* La4N2O3 [C2/m], +2.4% biaxial strain in the (001) plane, other dimensions held: HSE calculated direct band gap 3.016 eV, strain energy Es 12.95 meV atom⁻¹, average of the two in-plane principal stresses (tension taken as positive) 4.407 GPa
* TiAlO3 [Pnma]: GGA-PBEsol D(E) averaged from about 0.4 eV below to about 0.4 eV above EF 0.431 states/eV per atom, spin polarization P close to the Fermi level 97.04 %, maximum local spin moment 0.906 μB
* W2MoSe6 [P-6m2], under biaxial strain of +1.5% in the (0001) plane: HSE06+D3 effective mass of electrons 0.61 m_0
* Mg2FeO4 [Cmmm], parallel spins: MS-B86bl total magnetic moment per atom 0.29 μB/atom
* C10H6O6 [C2/c], under 3 GPa: PET-OMAD-S+D3(BJ) (machine-learned potential) lowest zone-centre optic mode frequency (negative when imaginary) 64.28 cm^-1
* SrTa4O11 [P6322], under 16 GPa: GGA-PBEsol calculated direct band gap 3.947 eV
* Zr2SnB [R-3m]: GGA-PBEsol V/N 18.8 Å³/atom
* Y2Ga4ScAlN8 [Amm2]: WC (remark: doubtful: it includes the strain energy of another functional's geometry) ΔEf -1.13 eV per atom
* Ag2CdSiS3Te [Cm], (001) biaxial strain, ε∥ = +2.4%, ε⊥ = 0: GGA-PBEsol hole effective mass mh* harmonically averaged over directions 0.752 m_0, strain energy Es 9.026 meV atom⁻¹, average of the two in-plane principal stresses (tension taken as positive) 2.584 GPa
* BaIn4P2 [C2/m]: PET-OMAD-S (machine-learned potential) (remark: without LO-TO splitting) maximum zone-center phonon frequency (no LO-TO splitting) 254 cm^-1
* MoAl8 [I4/mmm]: GGA-PBEsol lowest zone-centre optic mode frequency (negative when imaginary) 106.4 cm^-1
* MgNi2Cl6 [C2/m]: DFT-LDA hole effective mass mh* harmonically averaged over directions 2.417 m_0, maximum local spin moment 1.395 μB